Calculated properties

Calculations on tetragonal ordered Ag2Te0.5Se0.5 (space group P4mm) with r2SCAN+D3(BJ) yield a calculated band gap E_g of 0.55 eV.

With B1WC, we obtain for SnSi9 (space group I-4) a calculated band gap E_g of 1.26 eV.

With r2SCAN+rVV10, we obtain for hexagonal LaFBr2 (space group P6_3/mmc) (uniaxial [11-20] strain of +1.5%) a calculated band gap E_g of 4.08 eV.

Calculations on In3GaN4 (space group I-42m) with r2SCAN meta-GGA yield a calculated band gap E_g of 0.27 eV.